| Crystal | Space group | Theory | Remark | Enthalpy of formation [eV atom⁻¹] |
|---|---|---|---|---|
| In<sub>3</sub>Al<sub>4</sub>As<sub>3</sub>Sb<sub>4</sub> | R3m, #160 | r²SCAN+SOC | doubtful: it includes the strain energy of another functional's geometry | -0.32 |
| MgCdZnO<sub>3</sub> | Cm, #8 | DFT (LDA) | doubtful: it includes the strain energy of another functional's geometry | -1.78 |
| Mn<sub>6</sub>ZnGeC<sub>2</sub> | P4/mmm, #123 | DFT-PBE | doubtful: it includes the strain energy of another functional's geometry | -0.06 |
| W3ReS6Se2 | P3m1, #156 | revTPSS | doubtful: it includes the strain energy of another functional's geometry | -0.62 |